{"compound": "Mg on Ga's site with added H near the interface of amorphous Al2O3 on β-Ga2O3(-201)", "system": "2.2 Å into the β-Ga2O3 from interface 1", "method": "HSE06 hybrid DFT", "remark": "one site in one model; shallow levels aren't counted; its depth differs with its charge", "stable charge across the gap of β-Ga2O3 [e]": 0.00}
{"compound": "Sn on Ga's site near the interface of amorphous SiO2 on β-Ga2O3(-201)", "system": "2.6 Å into the β-Ga2O3 from interface 1", "method": "TASK", "remark": "one site in one model; shallow levels aren't counted", "stable charge across the gap of β-Ga2O3 [e]": 1}